Calculated properties

Calculations on Zn substituting for Li (site 2 of 2) in Li4GeSiS6 (Cm) (1 in 12) with GGA-PBE yield a unit-cell parameter a of 6.771 Å, a lattice parameter b of 11.63 Å, a c-axis lattice parameter of 6.295 Å, a mean distance between the dopant and its 4 nearest neighbours of 2.379 Å and an atomic volume change ΔΩ/Ω0 of 0.464 %.
Calculations on a neutral Se vacancy (site 6 of 6) in HfZrTiSe6 (P3m1) (36-atom cell) with LDA (remark: doubtful: the average over energy may be far from the value at the Fermi level itself, and can even change the other way) yield an electronic DOS in a window of about ±0.4 eV centered on the Fermi energy of 0.335 states/eV per atom.
With GGA-PBE, we obtain for orthorhombic AlB2N3 (100) (No. 44) (6.8 Å film) an electron affinity (EA) of 3.27 eV.
Calculations on a neutral Mg vacancy (next to 3 Se and 1 Te) in Mg2Zn4Se3Te3 (P3m1) (36-atom cell, from the pure elements) with PBE+D3 (remark: doubtful: it includes the strain energy of another functional's geometry) yield a formation enthalpy of 3.99 eV.
With GGA-PBEsol, we obtain for PdRuSi (P-62m) an electronic DOS in a window of about ±0.4 eV centered on the Fermi energy of 0.810 states/eV per atom, a spin polarization near EF of -1.90 % and a largest single-site spin moment (m_max) of 0.178 μB.
Calculations on Se(Sb) in rhombohedral In2PSb (No. 160) (1 in 7) with GGA-PBEsol (remark: doubtful) yield an electronic DOS in a window of about ±0.4 eV centered on the Fermi energy of 0.120 states/eV per atom.
Calculations on the (11-20) surface of CuInTe2 (P3m1) (6.6 Å film) with GGA-PBE yield a computed smallest direct gap of 0.480 eV. In experiments on bulk CuInTe2 (chalcopyrite, I-42d), the band gap is 0.95 eV (298 K).
Calculations on AgAl (R-3m) with PW91 (remark: doubtful) yield a ⟨vF⟩ of 8.625 10⁵ m/s.
Calculations on monoclinic Zn2HfSnO6 (No. 8) with GGA-PBE yield a theoretical density of 6.815 g/cc, a mean nearest-neighbour distance of 1.986 Å, a unit-cell parameter a of 13.13 Å, a lattice parameter b of 3.265 Å, a c-axis lattice parameter of 6.155 Å and a lattice angle β of the conventional cell of 104.6 deg.
Calculations on trigonal Cu7Au2Zn3 (No. 150) with PET-OMAD-S (machine-learned potential) yield an arithmetic mean of the Voigt and Reuss shear moduli of 35.93 GPa, an E_Hill of 99.14 GPa, a Γ-point frequency of the computational cell's topmost phonon branch of 229.9 cm^-1, an E_mix (ref. Cu3Zn and Au3Zn, both P-6m2) of -14.69 meV atom⁻¹, an isotropic Poisson ratio (VRH) of 0.380 and a longitudinal sound speed in the polycrystalline material of 4.088 km/s.
With GGA-PBE, we obtain for Ga(Sn) in rock-salt tin telluride (1 in 16) (remark: doubtful) a substitution energy E_sub of -0.22 eV.
Calculations on a sheet of TaWS4 (Pmma) (1 layer) with optB88-vdW yield a work function Φ of 6.04 eV.
Calculations on tetragonal In3P2Sb (100) (No. 119) (8.8 Å film) with GGA-PBEsol yield a computed smallest direct gap of 0.594 eV.
Calculations on the (100) facet of argutite (germanium dioxide) (6.6 Å film) with LAK (remark: doubtful: it includes the strain energy of another functional's geometry) yield a γ_surf of 1.18 J m-2.
With GGA-PBE, we obtain for a film with its surfaces parallel to the (100) planes of LiBeAs (about 9 Å thick (on the ordered crystal's own axes)) a computed smallest direct gap of 1.400 eV.
With GGA-PBE, we obtain for cubic CuPt3Al12 (No. 229) an atomic volume of 15.2 Å³/atom.
With PET-MAD-S 1.6+D3(BJ) (machine-learned potential), we obtain for a sheet of PtS2 (P-3m1) (1 layer) an E_form of -0.43 eV/atom.
Calculations on trigonal WSiC2 (No. 156) with WC yield an electronic DOS in a window of about ±0.4 eV centered on the Fermi energy of 0.294 states/eV per atom.
With LDA, we obtain for C(i)^{0} in rhombohedral AgCrTe2 (No. 160) (28-atom cell) a total magnetic moment per cell of 19 μB and a largest single-site spin moment (m_max) of 3.526 μB.
With GGA-PBE, we obtain for P(S) in rhombohedral calcium sulfide (No. 166) (under +1.2% of biaxial strain in the (111) plane, 1 in 16) a unit-cell parameter a of 4.086 Å, a c-axis lattice parameter of 9.812 Å, a mean distance between the dopant and its 6 nearest neighbours of 2.906 Å and an atomic volume change ΔΩ/Ω0 of -0.150 %.
With PET-OMAD-S (machine-learned potential), we obtain for orthorhombic In2BAs3 (100) (No. 44) (7.8 Å film) a γ_surf of 0.41 J m-2.
Calculations on FeB-type lanthanum monosilicide (010) (4.0 Å film) with GGA-PBEsol yield a computed smallest direct gap of 0.376 eV.
Calculations on a neutral Pd-on-Cd antisite in Li2CdPd (Fm-3m) (32-atom cell, from the pure elements) with r²SCAN yield a formation enthalpy of -0.22 eV.
Calculations on rhombohedral Ga3AlAs4 (No. 160) with HSE06+D3(BJ)-ATM yield a computed bandgap energy of 1.60 eV. In the lab, Ga0.75Al0.25As (alloy, F-43m) shows a band gap of 1.81 eV (film, 300 K, direct, reflectivity).
With TPSS, we obtain for a neutral Al vacancy (next to 12 Al) in AgAl3 (P4/mmm) (under -1% of biaxial strain in the (001) plane, 32-atom cell) (remark: doubtful: the k-mesh, or the interpolation on it, may be too coarse) an electronic DOS in a window of about ±0.4 eV centered on the Fermi energy of 0.362 states/eV per atom.
Calculations on fluorite-type strontium fluoride (111) (10.1 Å film) with HSE06@PBE yield an electron affinity (EA) of 1.17 eV.
With r²SCAN, we obtain for Pt6CoIrSi8 (Cm) an atomic volume of 14.5 Å³/atom.
Calculations on As substituting for C in Si2CGe (P3m1) (1 in 9) with GGA-PBEsol (remark: doubtful) yield a substitution energy E_sub of -0.68 eV.
Calculations on Si(Ga) (site 3 of 3) in orthorhombic Ti3Mo3Ga4 (No. 38) (25% Si) with GGA-PBEsol yield a unit-cell parameter a of 3.357 Å, a lattice parameter b of 9.420 Å, a c-axis lattice parameter of 9.520 Å, a mean distance between the dopant and its 9 nearest neighbours of 2.547 Å and an atomic volume change ΔΩ/Ω0 of -1.491 %.
With SCC-DFTB (tight binding), we obtain for 2H-silver (0001) (11.8 Å film) a γ_surf of 1.08 J m-2. Measurements on Ag (Fm-3m) find a mean surface energy of 1.14 J/m².
With GGA-PBEsol, we obtain for the (110) facet of tetrataenite (NiFe) (7.0 Å film) an electronic DOS in a window of about ±0.2 eV centered on the Fermi energy of 1.067 states/eV per atom and a largest single-site spin moment (m_max) of 2.883 μB.
With AM05, we obtain for trigonal MnFeTe2 (10-10) (No. 164) (3.5 Å film) (remark: doubtful: it includes the strain energy of another functional's geometry) a γ_surf of 0.69 J m-2.